Simulation summary

When P replacing In near the interface of Al2O3 on In-terminated InP(001) (0.9 Å into the InP from interface 1, the upper cation-terminated (001) face of InP against Al2O3, at a site bonded to 3 O + 2 P) is calculated with TASK (remark: one site in one model; a charge may be bound only by the small cell; the same calculation in HSE06 missed its lab check), the spacing of the (q/q−1) and (q+1/q) charge transition levels, U_eff = ε(q/q−1) − ε(q+1/q), at q = -1 is 0.25 eV.
When MoF6 adsorbate on the clean (0001) surface of titanium (coverage 0.84 per nm², reacted: split into MoF2 (on Ti) and 4 × F (on Ti), 4 Mo-F bonds opened) is calculated with vdW-DF2 (remark: the same calculation in r2SCAN+rVV10 missed its lab check; other products may be lower), the adsorption energy of the reacted state relative to the gas-phase molecule (negative if exothermic) is -12.52 eV.
When the etch step (*Si)3SiH + H2O(g) → (*Si)3Si(OH) + H2(g) (H2O replacing H) on Si(111) with one H on each top Si atom (A = 1.15 nm² per surface cell) is calculated with r2SCAN+rVV10 (remark: not checked against measurements), the adsorption energy E_ads prior to reaction, with negative values for exothermic adsorption is -0.11 eV, the ΔE_rxn (separated reactants → separated products) is -0.61 eV, the reaction energy to the adsorbed products, referenced to the separated reactants, excluding desorption is -0.64 eV and the energy to desorb the gaseous product is 0.03 eV.
We ran HSE on Mo-substitutional Ta in freestanding ML 2H-MoS2 (remark: such sites, shapes and spins missed their lab check) and found that its dNN(Ta–S), q = +1 is 2.43 Å, its Ta Bader charge, charge state +1 is 1.92 e, its total spin moment, charge state 0 is 1 μ_B, its dNN(Ta–S), q = 0 is 2.41 Å, its Ta Bader charge, charge state 0 is 1.90 e and its total spin moment, charge state -1 is 0.0 μ_B.
We ran PBEsol on HSE06 geometries on a missing silicon atom (VSi) in zircon-type hafnium silicate (charge +1, spin 3/2, about Cs symmetry, nucleus: O with 1 Si at 1.78 Å and 2 Hf at 2.20 to 2.29 Å, 4.59 Å from the atom with the most spin, mean of 2 alike) (remark: this charge is never the stable one; a lower, rearranged state exists; the state is in doubt; the ground state is unsure) and found that its isotropic part of the ¹⁷O hyperfine tensor is -11.7 MHz, its anisotropic ¹⁷O hyperfine coupling constant b (A∥ = a + 2b) is -21.5 MHz, its ¹⁷O quadrupole coupling constant is -5.14 MHz and its net spin within the atom's Voronoi cell is 0.422 electrons.
When the gas-phase DEA pathway of MoH(CO)5 with MoH(CO)4⁻ as the ionic fragment and CO as the neutral fragment is calculated with B2GP-PLYP-D3(BJ)//ωB97X-D3(BJ) (remark: not checked against measurements), the thermochemical threshold at 0 K is -1.62 eV.
We ran PW6B95-D3(BJ)//ωB97X-D3(BJ) (ωB97X-V for some structures) on the gas-phase reaction MoOF4 + cyclo[CH2SiH2CH2SiH2] → MoO(CH2SiH2CH2SiH2F)F3 (second reactant: a molecular model of a carbosilane ring of two Si; surface modeled: a low-k organosilicate) (remark: not checked against measurements) and found that its enthalpy of activation at 298 K (singlet pathway, from separated reactants) is 81.3 kJ mol⁻¹.
We ran rev-vdW-DF2 on the band of the rock of NH2 bonded to Si (one mode per cell) at the reacting site after the step N-H* + SiMe3Cl → N-SiMe2Cl* + CH4 on β-Si3N4(0001) covered with NH2 (6.0 nm⁻²) and NH (6.0 nm⁻²) (A_cell = 1.5 nm²) (remark: not checked against measurements; the product may have lower forms; less sure, as it couples to atoms that were held) and found that its infrared intensity per cell for polarization perpendicular to the surface is 3.3 km/mol.